Simulation summary

HSE06 on r2SCAN geometries run on amorphous InZnO_x (In/Zn = 2/1), Zn atom (bonded to 4 O; 3.73 Å from the defect) at an O vacancy holding two H (charge 0; as two H on metals; the missing O was bonded to 4 In; nearest metals In at 2.1 Å, In at 2.3 Å, In at 2.4 Å, In at 2.8 Å and Zn at 3.7 Å) (remark: such values missed their lab check; a learned potential made the glass) finished: electric quadrupole interaction constant C_Q(⁶⁷Zn) = 26.2 MHz
DFT (r2SCAN) run on amorphous In-Ga-Zn oxide (In:Ga:Zn = 1:3:6), O atom (bonded to 2 Ga and 1 Zn; 3.93 Å from the defect) at an O vacancy holding one H (charge +1; as H on metal; the missing O was bonded to 1 In, 1 Ga and 2 Zn; nearest metals Zn at 1.9 Å, Zn at 2.0 Å, Ga at 2.4 Å, In at 2.4 Å and Zn at 2.9 Å) (remark: not checked against measurements; a learned potential made the glass; without the cell's charged background, about 0.2 eV higher per unit of positive charge; with the core hole its sign may differ) finished: ΔE_B(O 1s, initial state) with respect to the pristine-film O average = 0.40 eV, initial-state oxygen 1s core-electron binding energy minus that of the same atom without the defect = 0.39 eV
DD-PBE0 on HSE06 geometries run on wurtzite GaN in P63mc, Mn on Ga's site next to P on N's site, charge +2, spin 1, about C3v symmetry, nucleus: Mn with 3 N at 1.80 Å and 1 P at 2.16 Å, part of the defect and with the most spin finished: net spin within the atom's Voronoi cell = 2.186 electrons
r2SCAN + one-dimensional multiphonon theory with HSE06 coupling run on MgO in Fm-3m, Tc on Mg's site, net spin 2 μB at charge +1 and 1 μB at charge 0 (remark: the carrier changes its orbital on the way; from an extrapolated curve; other routes probably dominate; such values missed their lab check badly, and real capture can be far faster) finished: direct MPE electron capture cross section at room temperature (initial charge +1) = 3.1e-23 cm²
harmonic transition-state theory on r2SCAN+rVV10//rev-vdW-DF2 run on decomposition of SiIOH* into SiOH* and I* over the Mo/Si-terminated (110) facet of MoSi2 in its tetragonal phase (remark: the same calculation in rev-vdW-DF2 missed its lab check on barriers; the saddle has no imaginary mode on a rigid slab) finished: base-10 logarithm of the forward reaction rate constant in s⁻¹ at 200 °C = 12.4, base-10 logarithm of the forward reaction rate constant in s⁻¹ at 300 °C = 12.4, base-10 logarithm of the forward reaction rate constant in s⁻¹ at 400 °C = 12.4, log10 of the reverse rate constant in s⁻¹ at 300 °C, per site at unit coverages = 10.3
DFT (r2SCAN) run on substitutional Al on a threefold-coordinated C site with three Si neighbors near the 4H-SiC/SiO2 interface (polar faces), 0.9 Å into the 4H-SiC from its (000-1) carbon-face interface with SiO2 (interface 2) (remark: one site in one model; includes a wider rearrangement of the stack; its depth differs with its charge; the same calculation in HSE06 missed its lab check) finished: +4/+2 trap level above the valence band edge of 4H-SiC = 0.18 eV, +2/+1 trap level above the valence band edge of 4H-SiC = 1.05 eV, +1/0 trap level above the valence band edge of 4H-SiC = 1.30 eV
HISS run on an O vacancy with added H near the interface of SiO2 on the polar faces of GaN, 1.4 Å into the amorphous SiO2 from interface 2, the N face, (000-1), of GaN against SiO2 (remark: one site in one model; one charge is only metastable; the passivant doesn't stay bonded at the defect; the same calculation in HSE06 missed its lab check) finished: Fermi level position above the GaN VBM where the stable charge state changes between +1 and 0 = 4.77 eV
hybrid DFT (HSE06) run on rhombohedral LaAlO3, complex of silicon substituting for aluminum and a vacancy on the lanthanum sublattice, lowest formation energy configuration for each q (remark: rough, as the host's stress is far from linear; the supercell may bias an open shell's anisotropy; it may have changed its form; not checked against measurements) finished: ΔE_form (+1% strain, uniaxial stress ∥ [100], q = -1, E_F at VBM, most stable orientation) = -10 meV
HSE06 + one-dimensional multiphonon theory run on zinc blende GaAs in F-43m, No. 216, complex of silicon substituting for arsenic and a vacancy on the arsenic sublattice, spin-polarized, total moment 1 μB at charge state +1 and 0 μB at charge state 0 (remark: one charge is never the lowest (negative U); one vibration describes it poorly; such values missed their lab check badly, and real capture can be far faster) finished: direct nonradiative multiphonon hole capture cross section at room temperature, initial charge state 0 = 7.3e-18 cm², direct nonradiative multiphonon hole capture cross section at T = 150 K, initial charge state 0 = 2.2e-20 cm², direct nonradiative multiphonon hole capture cross section at T = 450 K, initial charge state 0 = 4.5e-17 cm², hole capture coefficient C_p at room temperature by direct multiphonon capture, initial charge state 0 = 1.1e-10 cm³/s, thermal activation energy of σ_p near 300 K, hole capture by the defect in charge state 0 = 0.14 eV
hybrid DFT (HSE06) run on ZnTe in F-43m, B on Zn's site, charge +1 finished: shortest B–Te distance around B (×4) = 2.34 angstrom, B–Te bond-stretching stiffness for each of the 4 Te atoms closest to B = 3.9 eV/Å²
DFT-PBEsol run on HfN in Fm-3m, randomly placed Cu atoms on Hf sites, 12.0 per 100 lattice sites, or 24% of the Hf sites (remark: the lattice partly rebuilt itself on relaxing; not fully relaxed) finished: typical nearest-neighbour Cu–Cu separation = 2.58 angstrom, typical separation of Cu from its nearest Hf neighbour = 2.74 angstrom, typical separation of Cu from its nearest N neighbour = 1.93 angstrom, typical nearest-neighbour Hf–Hf separation = 3.12 angstrom, typical separation of Hf from its nearest N neighbour = 2.14 angstrom, typical nearest-neighbour N–N separation = 2.98 angstrom
DD-r2SCAN run on 4H-SiC in P63mc, F on C's site next to Si on C's site, in its lowest form at each charge (remark: not checked against measurements) finished: lowest diagonal component of the elastic dipole tensor in its principal axes, for charge state +1 and a Fermi level at the valence band edge (positive if it swells the crystal) = 10.6 eV, intermediate principal double-force moment of the defect (elastic dipole, positive = expansive), charge +1, Fermi level at the top of the valence band = 27.4 eV, largest principal elastic dipole component, q = +1, Fermi level referenced to and set at the VBM (positive sign for lattice dilation) = 43.0 eV
RPBE//rev-vdW-DF2 run on CHC(ads) on NbSi2(10-12) with Si termination and a precoverage of 11.7 Si/nm², 1.53 nm² surface supercell (remark: the same calculation in rev-vdW-DF2 missed its lab check on clean surfaces; the surface itself rearranges; the layer has a lower arrangement that the search missed) finished: energy of formation from CH4(g) and H2(g) = 3.78 eV, change in adsorption energy relative to the clean surface (positive = weaker binding) = 1.00 eV
HSE06 on r2SCAN geometries run on cubic Si in Fd-3m, No. 227, Bi substituting for Si at the 90° Shockley partial, Burgers vector 1/6⟨112⟩, line along ⟨110⟩, glide plane (111), core structure: glide set, with the single-period reconstruction, one defect per 15.4 Å of line (remark: not checked against measurements) finished: ground-state charge of the core-segregated defect with E_F at the middle of the band gap = 1 e, most stable charge state in the bulk with the Fermi level at mid-gap = 1 e, charge transition level ε(+1/0) at the dislocation core, relative to the bulk VBM = 0.85 eV, charge transition level ε(0/-1) at the dislocation core, relative to the bulk VBM = 0.90 eV
PBEsol on rescaled r2SCAN geometries run on cubic Rh in Fm-3m, No. 225, interstitial O paired with Ru substituting for Rh, 108-atom host supercell (remark: not checked against measurements; only an order of magnitude, with no vibrational entropy) finished: log₁₀ K_eq for the pairing reaction X + Y ⇌ XY at 100 °C (dilute limit, concentrations normalized per host atom) = 2.5, log₁₀ K_eq for the pairing reaction X + Y ⇌ XY at 400 °C (dilute limit, concentrations normalized per host atom) = 1.8
DFT (r2SCAN) run on wurtzite AlN, complex of yttrium substituting for aluminum and a nitrogen interstitial, charge +3, C1 symmetry, local vibrational mode: the 2nd highest of 2 (remark: the structure may be metastable in r2SCAN) finished: ν_harm = 981 cm^-1, harmonic vibrational frequency with the defect's ¹⁴N replaced by ¹⁵N = 963 cm^-1